DFT results

Crystal & System & Theory & Remark & Result \\
\hline
clean amorphous Al$_2$O$_3$ & reaction MoCl5 → MoCl4* + Cl*, surface cell area 1.11 nm², p = 10 Pa & transition-state theory on r2SCAN+rVV10 & this method missed its lab check on sticking probabilities; an upper limit; no saddle was found; one patch of a glass that a learned potential made & base-10 logarithm of the reactive sticking coefficient, 250 °C 0.0 \\
amorphous HfO$_2$ film surface with an areal OH density of 6.7/nm² & reaction [C4H9O3P]H* + Hf(OtBu)4 → [C4H9O3P]Hf(OtBu)3* + tBuOH (Hf(OtBu)4 = tetrakis(tert-butoxo)hafnium) at a full inhibitor layer of butylphosphonic acid (bound by BuPO3H2 + OH* → PC4H10O3* + H2O; 3.3 per nm²), less one molecule per cell,, surface cell area 1.19 nm², p = 10 Pa & transition-state theory on HSE06-D3(BJ)//r2SCAN+rVV10 & not checked against measurements; one patch of a glass that a learned potential made; with estimated vibrations & base-10 logarithm of the reactive sticking coefficient, 250 °C -6.3 \\
gas-phase silylation WH2Cp2 + SiH4 → WH2(SiH3)Cp + CpH & - & transition-state theory with Eckart tunneling on ωB97M-V//ωB97X-D3(BJ) & not checked against measurements; in ωB97M-V at 300 °C it's limited by the products' separation, so only an upper bound; a ground state's spin is unsure; needs a change of spin, so may be far slower; strong spin-orbit coupling is left out & log10(k$_∞$/k$_{coll}$) at 100 °C on the singlet surface -37.7; log10(k$_∞$/k$_{coll}$) at 200 °C on the singlet surface -28.8; log10(k$_∞$/k$_{coll}$) at 300 °C on the singlet surface -23.1; log10(k$_∞$/k$_{coll}$) at 400 °C on the singlet surface -19.1 \\
NH$_2$/NH-terminated amorphous Si$_3$N$_4$ (4.3 NH$_2$/nm², 4.3 NH/nm²) & reaction Mo(PhEt)2 → Mo(PhEt)* + PhEt (Mo(PhEt)2 = bis(ethylbenzene)molybdenum) at a full inhibitor layer of butanal (bound by butanal → C4H8O*; 0.9 per nm²), surface cell area 1.16 nm², p = 10 Pa & transition-state theory on optB88-vdW//r2SCAN+rVV10 & not checked against measurements; from a constrained structure, not a true saddle; its edge-sharing tetrahedra may be unusually reactive; one patch of a glass that a learned potential made; the slab has a lower form; with estimated vibrations & base-10 logarithm of the reactive sticking coefficient, 250 °C -11.8 \\
bare TiN(100) & reaction [C2H3O2]* + Mo(C6H6)2 → [C2H3O2]Mo(C6H6)* + C6H6 at a full inhibitor layer of acetic acid (bound by AcOH → C2H3O2* + ½ H2; 5.6 per nm²), 1.78 nm² cell, gas at 10 Pa & transition-state theory on rev-vdW-DF2//r2SCAN+rVV10 & not checked against measurements; a structure isn't fully relaxed; from a constrained structure, not a true saddle; with estimated vibrations & base-10 logarithm of the reactive sticking coefficient, 250 °C -36.8 \\
W (110), bare & reaction HfCp(NMe2)3 → C11H22HfN3* + H* (by C-H scission; HfCp(NMe2)3 = (cyclopentadienyl)tris(dimethylamido)hafnium) at a full inhibitor layer of ethanol (bound by EtOH → C2H5O* + ½ H2; 6.7 per nm²), less one molecule per cell,, surface cell area 1.48 nm², p = 10 Pa & transition-state theory on rev-vdW-DF2//r2SCAN+rVV10 & not checked against measurements; the inhibitors move aside, over an unknown barrier; the reference layer relaxed to a lower form; with estimated vibrations & base-10 logarithm of the reactive sticking coefficient, 250 °C -27.4 \\
the gas-phase abstraction RuF5 + H → RuF4 + HF & - & transition-state theory with Eckart tunneling on ωB97M-V//ωB97X-D3(BJ) & not checked against measurements; overstated, as the saddle lies below the reactants & base-10 logarithm of the high-pressure-limit probability of reaction per collision at 100 °C 0.0; base-10 logarithm of the high-pressure-limit probability of reaction per collision at 200 °C -0.2; base-10 logarithm of the high-pressure-limit probability of reaction per collision at 300 °C -0.4; base-10 logarithm of the high-pressure-limit probability of reaction per collision at 400 °C -0.7 \\
gas-phase ligand exchange TiCpCl3 + Al(CH3)3 → Ti(CH3)CpCl2 + Al(CH3)2Cl & - & transition-state theory with Eckart tunneling on ωB97M-V//ωB97X-D3(BJ) & not checked against measurements; overstated, as the saddle lies below the reactants & base-10 logarithm of the high-pressure-limit probability of reaction per collision at 100 °C -7.8; base-10 logarithm of the high-pressure-limit probability of reaction per collision at 200 °C -7.7; base-10 logarithm of the high-pressure-limit probability of reaction per collision at 300 °C -7.6; base-10 logarithm of the high-pressure-limit probability of reaction per collision at 400 °C -7.6 \\
gas-phase ligand-exchange reaction ZnCl$_2$ + SiH$_2$Cl$_2$ → ZnHCl + SiHCl$_3$ & - & transition-state theory with Eckart tunneling on ωB97M-V//ωB97X-D3(BJ) & not checked against measurements & base-10 logarithm of the high-pressure-limit probability of reaction per collision at 100 °C -16.8; base-10 logarithm of the high-pressure-limit probability of reaction per collision at 200 °C -14.2; base-10 logarithm of the high-pressure-limit probability of reaction per collision at 300 °C -12.5; base-10 logarithm of the high-pressure-limit probability of reaction per collision at 400 °C -11.3 \\
amorphous WO3 with 4.1 OH per nm² (a model of tungsten's native oxide) & reaction O-H* + SiMe3(NMe2) → O-SiMe3* + HNMe2 (SiMe3(NMe2) = (dimethylamino)trimethylsilane), 1.46 nm² cell, gas at 10 Pa & transition-state theory on ωB97M-V//r2SCAN+rVV10 & r2SCAN+rVV10 missed its lab check on sticking probabilities; a higher saddle may lie on the way; a lower path may exist; no saddle was found; one patch of a glass that a learned potential made; with estimated vibrations & base-10 logarithm of the reactive sticking coefficient, 250 °C 0.0 \\
SiH$_2$Cl$_2$ + SiH$_2$ → SiH$_2$ClSiH$_2$Cl (insertion, gas phase) & - & transition-state theory with Eckart tunneling on ωB97M-V//ωB97X-D3(BJ) & this method missed its lab check on rates; overstated, as the saddle lies below the reactants; may be far slower at low pressure & base-10 logarithm of the high-pressure-limit probability of reaction per collision at 100 °C -0.9; base-10 logarithm of the high-pressure-limit probability of reaction per collision at 200 °C -1.7; base-10 logarithm of the high-pressure-limit probability of reaction per collision at 300 °C -2.1; base-10 logarithm of the high-pressure-limit probability of reaction per collision at 400 °C -2.5 \\
SiH$_2$Cl$_2$ + SiCl$_2$ → SiH$_2$ClSiCl$_3$ (insertion, gas phase) & - & transition-state theory with Eckart tunneling on ωB97M-V//ωB97X-D3(BJ) & this method missed its lab check on rates; may be far slower at low pressure & base-10 logarithm of the high-pressure-limit probability of reaction per collision at 100 °C -12.4; base-10 logarithm of the high-pressure-limit probability of reaction per collision at 200 °C -10.9; base-10 logarithm of the high-pressure-limit probability of reaction per collision at 300 °C -9.9; base-10 logarithm of the high-pressure-limit probability of reaction per collision at 400 °C -9.2 \\
amorphous SiO2 with 4.1 OH per nm² & reaction O-H* + Mo(NMe2)4 → O-Mo(NMe2)3* + HNMe2 (Mo(NMe2)4 = tetrakis(dimethylamido)molybdenum), 1.45 nm² cell, gas at 10 Pa & transition-state theory on rev-vdW-DF2//r2SCAN+rVV10 & this method missed its lab check on sticking probabilities; an upper limit; no saddle was found; one patch of a glass that a learned potential made; the slab has a lower form & base-10 logarithm of the reactive sticking coefficient, 250 °C 0.0 \\
Mo (110), bare & reaction Mo(NMe2)4 → C8H23MoN4* + H* (by C-H scission; Mo(NMe2)4 = tetrakis(dimethylamido)molybdenum) at a full inhibitor layer of acetic acid (bound by AcOH → C2H3O* + O* + ½ H2; 3.9 per nm²), surface cell area 1.54 nm², p = 10 Pa & transition-state theory on rev-vdW-DF2//r2SCAN+rVV10 & not checked against measurements; an unconfirmed saddle; with estimated vibrations & base-10 logarithm of the reactive sticking coefficient, 250 °C -11.0 \\
gas-phase reaction MoOCl4 + C6H5OH → MoO(OC6H5)Cl3 + HCl & second reactant: a molecular model of a phenolic hydroxyl; surface modeled: an oxidised carbon mask, or a resist & transition-state theory with Eckart tunneling on ωB97M-V//ωB97X-D3(BJ) & not checked against measurements & base-10 logarithm of the high-pressure-limit probability of reaction per collision at 100 °C -7.7; base-10 logarithm of the high-pressure-limit probability of reaction per collision at 200 °C -7.4; base-10 logarithm of the high-pressure-limit probability of reaction per collision at 300 °C -7.2; base-10 logarithm of the high-pressure-limit probability of reaction per collision at 400 °C -7.0 \\
clean (001) surface of C54-type TiSi$_2$ & reaction MoO2Cl2 → MoO2Cl* + Cl* at a full inhibitor layer of pyridine (bound by pyridine → C5H4N* + H*; 3.8 per nm²), less one molecule per cell,, surface cell area 1.57 nm², p = 10 Pa & transition-state theory on rev-vdW-DF2//r2SCAN+rVV10 & not checked against measurements; from a constrained structure, not a true saddle; the slab has a lower form; with estimated vibrations & base-10 logarithm of the reactive sticking coefficient, 400 °C 0.0 \\